DFT results

| formula | space group | case | functional | theoretical band gap [eV] |
|---|---|---|---|---|
| Ga2Al2P3As | Cm | (010) surface, 5.9 Å film | HSE06@PBE | 1.8 |
| Al5P3As2 | Imm2 | (010) surface, 9.8 Å film | GGA-PBEsol | 0.9 |